We ran r2SCAN+rVV10 on AuGe<sub>2</sub>Te<sub>2</sub> (C2/c, monoclinic) and found that its Au 5d PDOS per atom integrated over occupied states is 9.5, its gold 5d band centre (filled states only, Fermi level at zero) is -5.24 eV, its Ge 4s PDOS per atom integrated over occupied states is 1.7, its germanium 4s band centre (filled states only, Fermi level at zero) is -8.26 eV, its Ge 4p PDOS per atom integrated over occupied states is 2.5 and its germanium 4p band centre (filled states only, Fermi level at zero) is -4.00 eV.